Al2NiCoIr2Hf2 (P-4m2) was studied in PBEsol+DMFT, where its largest lasting moment of a d shell in the paramagnet equals 0.736 μB and its largest instantaneous moment of a d shell equals 1.530 μB.

Ir2Pt2Ni3 (C2/m) was studied in PBEsol+DMFT, where its largest lasting moment of a d shell in the paramagnet equals 0.348 μB, its largest instantaneous moment of a d shell equals 1.067 μB and its mass enhancement of the quasiparticles equals 1.472.

Within PBEsol+DMFT, calcium ruthenium oxide (Ca3RuO6) (R-3) is found to have a largest lasting moment of a d shell in the paramagnet of 2.011 μB and a largest instantaneous moment of a d shell of 2.419 μB.

Within PBEsol+DMFT, a neutral Co-on-Ir antisite (site 2 of 3) in WIr2Co (Amm2) (32-atom cell) is found to have a largest lasting moment of a d shell in the paramagnet of 0.319 μB and a largest instantaneous moment of a d shell of 1.496 μB.